Simulation summary

aqueous cleavage of the Si-O bond of Si(OSi(OH)3)2F-OSi(OH)3 (a cluster model of SiO2) by H3PO4, 3 extra explicit H2O, [etchant] = 1 M, associative pathway; ωB97M-V/SMD//B3LYP-D4 (remark: this method missed its lab check); Gibbs energy of the reactant complex relative to the separated reactants (25 °C): 0.1 kJ/mol; Gibbs energy of the first transition state relative to the separated reactants (Si-O forms, 25 °C): 46.0 kJ/mol; Gibbs energy of the intermediate relative to the separated reactants (adduct, 25 °C): 43.4 kJ/mol; Gibbs energy of the second transition state relative to the separated reactants (Si-O breaks and H transfer, 25 °C): 72.8 kJ/mol; Gibbs energy of the product complex relative to the separated reactants (25 °C): 26.1 kJ/mol